Simulation summary

compound; case; method; remark; result
β-Ga2O3 (C2/m) containing Sn_Ga defects at 6.3×10²⁰ cm⁻³ (1.67% of all Ga sites); periodic array of neutral dopants, site beside 6 O, at the undoped r2SCAN lattice, site symmetry m; r2SCAN; not checked against measurements; "average distance from Sn to its nearest neighbors 2.062 Å; shortest Sn nearest-neighbor distance 2.022 Å; longest Sn nearest-neighbor bond length 2.107 Å; Sn off-center displacement 0.01 Å; mean radius R_1 of the replaced atom's first coordination shell in the dopant-free host 1.998 Å; mean lattice strain Δa/a on cell relaxation 0.274 %"
Sn-substituted InGaZnO4 (R3m, 11.1% of the In sublattice, 1.4×10²¹ cm⁻³); crystal with Ga and Zn in separate layers, periodic array of neutral dopants, at the undoped r2SCAN lattice, site symmetry m; r2SCAN; "not checked against measurements; the cell's shape limits the site symmetry"; "average distance from Sn to its nearest neighbors 2.104 Å; shortest Sn nearest-neighbor distance 2.100 Å; longest Sn nearest-neighbor bond length 2.108 Å; Sn off-center displacement 0.00 Å; mean radius R_1 of the replaced atom's first coordination shell in the dopant-free host 2.188 Å"
3C-SiC (F-43m) with Sn on 0.926% of the C sites (4.5×10²⁰ cm⁻³); periodic array of neutral dopants, at the undoped r2SCAN lattice, site symmetry -43m; r2SCAN; not checked against measurements; "average distance from Sn to its nearest neighbors 2.283 Å; Sn off-center displacement 0.00 Å; mean radius R_1 of the replaced atom's first coordination shell in the dopant-free host 1.887 Å"